Pt(001) on ZrO2(−111) (baddeleyite structure) / r²SCAN+rVV10 (remark: this method failed a lab check: a work of adhesion's change between two substrates) / work of separation 1.39 J/m² / work of adhesion (at most twice the metal's surface energy) 1.39 J/m² / contact angle 116 degrees
VIr on diamond(001) / r²SCAN with HSE06 band edges (remark: this method failed its lab check) / electron barrier 3.91 eV / hole barrier 1.39 eV
SrZrO3/LaInxLu1−xO3 (x = 0.75) heterojunction, (001) orientation, at the in-plane lattice constant of Ba0.5Pb0.5SnO3 / a dielectric-dependent hybrid + SOC (remark: this method failed a lab check: barrier for electrons) / electron barrier from the first layer into the second 0.048 eV
YI3(0001) on a SrUO4(01-12) substrate / r²SCAN+rVV10 with HSE06 band edges / valence offset (film less substrate) 0.05 eV / conduction offset (film less substrate) 0.07 eV